We ran DFT-r2SCAN on a lattice vacancy neighboring an interstitial H atom in diamond cubic Si (charge 0, Cs symmetry, local vibrational mode: the 2nd highest of 3, a bend or wag of H across its bond to Si) and found that its share of the mode's kinetic energy (on the defect's H) is 0.81, its share of the mode's kinetic energy (on a Si 1.49 Å from the defect's H) is 0.08 and its angle of the motion from a ⟨110⟩ direction (for the defect's H) is 2 degrees.
We ran CCSD(T)//ωB97X-D3(BJ) on the gas-phase dissociation MoCpBr → MoBr + Cp (remark: not checked against measurements) and found that its bond dissociation energy at 0 K is 3.99 eV.